Within r2SCAN+rVV10 on rescaled r2SCAN geometries, the V_Zr–Br complex in cubic ZrN in Fm-3m (Br neighboring 6 N and 4 Zr, vacancy creation included, reference states: Br2(g) for added Br, elemental zirconium for removed Zr) (remark: not checked against measurements) is found to have a solution energy without ZPE correction of 6.77 eV and an impurity solution energy after r2SCAN zero-point correction of 6.80 eV.
Within rev-vdW-DF2, Ir(acac)(CO)2 adsorbed on Ir(111) precovered with 3.7 NH per nm² (1.61 nm² cell, acac: acetylacetonate) (remark: the layer has a lower arrangement that the search missed; the search may have missed a lower arrangement of the layer) is found to have an adsorbate Ir–C bond length of 2.04 Å.
gaseous GaOBr (name: bromooxogallium) was studied in binary-encounter-Bethe (BEB) theory on G0W0 levels//ωB97X-D3(BJ) (remark: not checked against measurements), where its position of the maximum in the electron ionisation cross-section equals 76 eV.
The band of the symmetric Rh-C stretch of CH bonded to two C and Rh (mixed with the skeletal bend at CH bonded to two C and Rh; 2 modes per cell) at the reacting site after the step RuCp2 → Ru(C5H5)* + C5H5* on bare Rh(111) (1.0 nm² cell) was studied in rev-vdW-DF2 (remark: not checked against measurements; the product may have lower forms), where its I_IR per cell (E ⊥ surface) equals 0.2 km/mol.
Within rev-vdW-DF2, adsorbed Al(C2H5)2Cl on the Al-terminated ZrAl3(110) slab in the D0₂₃ structure (remark: some starts fell apart, so it may be short-lived) is found to have an adsorbate Al–Cl bond length of 2.44 Å.
near-interfacial F_i defect in an a-HfO2/a-InGaZn4O7 stack (interface 2, 0.4 Å deep in a-InGaZn4O7, charge +1 with 2 Hf neighbours, charge -1 with 1 Hf neighbours, Fermi energy at the a-InGaZn4O7 valence-band top, F2-molecule reservoir) was studied in HSE06 (remark: one site in one model; its depth differs with its charge; not checked against measurements), where its E^f (q = -1) equals 0.33 eV.
the reaction Ti(N(CH3)2)2Cl2* → Ti(N(CH3)2)Cl2* + N(CH3)2* on Al-terminated γ-TiAl(110) precovered with 6.6 H per nm² (1.37 nm² cell) was studied in rev-vdW-DF2 (remark: this method missed its lab check on clean surfaces' barriers; counts from the reactant's rearranged layer), where its apparent activation energy relative to the gas-phase reactant equals -1.79 eV and its ΔE_TS relative to the clean surface (gas-phase reference for both) equals -0.13 eV.
Within r2SCAN, an O atom (bonded to 2 In and 2 Zn; 2.55 Å from the defect) at interstitial H (charge -1; as H on metal; nearest metals In at 1.8 Å, In at 1.9 Å, Zn at 2.8 Å, Ga at 2.9 Å and Zn at 3.2 Å) in amorphous In-Ga-Zn oxide (In:Ga:Zn = 5:1:3) (remark: not checked against measurements; a learned potential made the glass; usually not the lowest form at this charge; without the cell's charged background, about 0.2 eV higher per unit of positive charge; with the core hole its sign may differ) is found to have an O 1s XPS binding energy shift (initial-state approximation) referenced to the mean of all O sites in the defect-free film of 0.21 eV and an O 1s BE shift (initial state only, same atom, defective minus pristine) of -0.01 eV.
Within r2SCAN+rVV10, a W atom (in F5W; bonded to 5 F, and to O of the surface) of reacted WF6 (split into F5W (on In and O) and F (on In)) on C-type (bixbyite) In2O3(111) without adsorbates (at a coverage of 0.56/nm²) (remark: other products may be lower) is found to have a minimum W–F bond length of 1.83 Å, a W-F bond length (max) of 1.95 Å, a distance from adsorbate W to the bonded surface O atom of 1.74 Å and a z coordinate relative to the highest non-hydrogen atom of the slab without adsorbate of 2.1 Å.
The band of the skeletal bend at C bonded to O and Ru (mixed with the skeletal bend at Ru bonded to six C and O; the highest in wavenumber of 3 such; 2 modes per cell) at the reacting site after the step Ru(chd)(CO)3 → Ru(chd)(CO)2* + CO (chd = 1,3-cyclohexadiene) on (101)-oriented alpha-cristobalite SiO2 with 4.9 Q3 Si-OH surface sites per nm² (in-plane cell area of 1.6 nm²) was studied in PBEsol (remark: such values missed their lab check in r2SCAN+rVV10; the product may have lower forms), where its intensity-weighted mean harmonic frequency equals 572 cm⁻¹.
Within HISS, V_N near the Si3N4/Al0.25Ga0.75N interface on the polar faces of Al0.25Ga0.75N (5.0 Å into the amorphous Si3N4 from interface 1, the metal face, (0001), of Al0.25Ga0.75N against Si3N4, at a site bonded to 3 Si, Fermi level at the VBM of Al0.25Ga0.75N, against N2 molecules) (remark: one site in one model; includes a wider rearrangement of the stack; its rebonding leaves an atom further out short of a bond; not checked against measurements) is found to have an E^f (q = +3) of -6.29 eV.
Within r2SCAN, an O atom (bonded to 4 Zn; 3.87 Å from the defect) at interstitial H (charge -1; as a hydroxyl; nearest metals Zn at 2.2 Å, Zn at 2.3 Å, Zn at 2.4 Å, Zn at 2.4 Å and Zn at 2.5 Å) in amorphous InZnO_x (In/Zn = 1/5) (remark: such values missed their lab check; a learned potential made the glass; metals trap two of the electrons, and in HSE06 such forms are almost never as stable as charge +1; includes a lasting rearrangement of the glass) is found to have a ¹⁷O quadrupolar coupling constant C_Q of 1.40 MHz and a η_Q of 0.86.